Simulation summary

- O vacancy near the interface of an Al₂O₃ and SiO₂ bilayer on Si(001), Al₂O₃ outermost, 1.4 Å into the amorphous SiO2 from interface 4, the lower (001) face of Si against SiO2, at a site bonded to 2 Si: TASK (remark: one site in one model; one charge is only metastable; the same calculation in HSE06 missed its lab check) transition level above valence band of Si (+1/0) -1.40 eV, transition level above valence band of Si (0/-1) 1.66 eV
- H₂PO₄⁻-assisted Si–O hydrolysis step in the aqueous etching of SiO₂ (modeled by the SiF₃-OSiH₃ cluster), 3 further explicit waters, etchant at 1 mol/L, associative path: ωB97M-V/SMD//B3LYP-D4 (remark: this method missed its lab check; another of the molecules may react from a side branch more easily) Gibbs energy barrier at 25 °C (largest rise from the reactants or any minimum reached first) 47.8 kJ/mol, log10 of the Eyring rate per bond in s⁻¹ (25 °C, 1 mol/L of etchant) 4.4
- reaction SiH₃N(CH₃)₂* → SiH₂N(CH₃)₂* + H* on Ru/Si-terminated CsCl-type RuSi(110) with 4.1 N(CH₃)₂ per nm² preadsorbed, 0.97 nm² cell: harmonic transition-state theory on rev-vdW-DF2 (remark: this method missed its lab check on clean surfaces' barriers; the surface itself rearranges; the layer rearranges into a higher form than its reference, and a lower one may exist; an earlier saddle may be higher; may be too fast, as any rise to the separated fragments isn't counted) log10 of the reaction probability per collision from the gas (300 °C, if the layer doesn't block it) 0.0
- the aqueous cleavage of the Si-Si bond of Si(SiH3)2(OH)-SiH3 (a cluster model of silicon) by OH⁻, 6 further explicit waters, etchant at 1 mol/L, associative path: ωB97M-V/C-PCM//B3LYP-D4 (remark: this method missed its lab check; the change with temperature is unreliable) log10 of the Eyring rate per bond in s⁻¹ (80 °C, 1 mol/L of etchant) 6.0
- zinc-blende ZnSe, interstitial Se, net spin 1 μB at charge +1 and 0 μB at charge 0: DD-r2SCAN (remark: such values missed their lab check) emission width at 0 K (electron capture at charge +1) 0.19 eV, emission width at 0 K (hole capture at charge 0) 0.15 eV
- SiFN(CH₃)₂* → N(CH₃)₂* + SiF* on HfSi(210) (Si-term., b < c < a): harmonic transition-state theory on optB88-vdW//rev-vdW-DF2 (remark: the same calculation in rev-vdW-DF2 missed its lab check on barriers; the saddle has no imaginary mode on a rigid slab) log10 of the forward rate constant in s⁻¹ (200 °C) 3.0, log10 of the forward rate constant in s⁻¹ (300 °C) 5.0, log10 of the forward rate constant in s⁻¹ (400 °C) 6.4, log10 of the backward rate constant in s⁻¹ (300 °C, per site at unit coverages) 9.8
- Cu-for-Co substitution at the B20 CoSi(001)//O-terminated α-quartz SiO₂(0001) coincidence interface, substituting on the most compressed Co site, one solute atom per 1.54 nm², matched at 8:7 surface cells, rotated by 0°, SiO2 strained by 2.9% and 1.8%: DFT-r2SCAN (remark: not checked against measurements; an idealized interface, with no sites tried inside the SiO2; the partner has distorted; r2SCAN probably overstates its magnetism; the host has moments that may be an artifact; the interface was relaxed in a higher electronic state) segregation energy from a substitutional site in bulk CoSi (negative if bound) 0.36 eV
- nitrided SiO2 on Si0.75Ge0.25(110) strained to Si, O atom (bonded to 2 Si at 1.61 to 1.66 Å with an angle of 145°; 3.4 Å from the defect's centre; 0.5 Å into the amorphous SiO2 from the interface) at a Si dangling bond (backed by two Si and one Ge) (charge 0; spin moment 1 μB; 1.0 Å into the Si0.75Ge0.25 from the interface) in a stack: PBEsol ΔSCF on HSE06 geometries (remark: atoms' shifts narrowly missed their lab check; one small model of the interface; the mean of any spin-split line) core-level O 1s binding-energy shift (relative to the same atom without the defect) -0.02 eV
- bilayer of GaSe-type GaInS2 (S-In-Ga-S from the bottom) on HfSe2 in AbC BaaB stacking, sites lettered from the bottom, anions in capitals, strained to a common lattice: rev-vdW-DF2 (remark: not checked against measurements; sensitive to the choice of valence shells) energy relative to AbC AccA stacking 13.02 meV per unit cell, interlayer spacing between the facing atomic planes 3.081 Å
- second intermediate in the aqueous cleavage of the Si-Si bond of Si(OH)3-Si(OH)3 (a cluster model of silicon) by water, 3 further explicit waters, in pure water, associative path; at this point: with the bond broken and a new group on the center: B3LYP-D4/C-PCM Si-Si distance (bond to the leaving group) 4.026 Å
- clean (001) face of TiSi₂ in the C54 structure, O atom (bonded to 2 Si and Ti of the surface) of reacted Mo(CO)6 (split into C6MoO5 (on Si and Ti) and O (on Si and Ti)), coverage 0.64 per nm²: r2SCAN on r2SCAN+rVV10 geometries (remark: the thin slab distorts; the surface is metastable, as it has a lower form; other products may be lower) Bader charge of O (ground state) -1.63 e, Bader charge of O (with the core hole, counting its charge) -1.02 e, adsorbate's gain of Bader electrons with the core hole (which overstates the charge transfer) 0.43
- t-phase Hf₀.₂₅Zr₀.₇₅O₂ (P42/nmc) with 6.25% Al (cation-site basis) and 1.56% compensating O vacancies (O-site basis), stress-free, one quasi-random Zr23Hf7Al2O63 cell: r2SCAN+rVV10 (remark: the cell is held, and may deform if free) effective polar phonon frequency 198 cm-1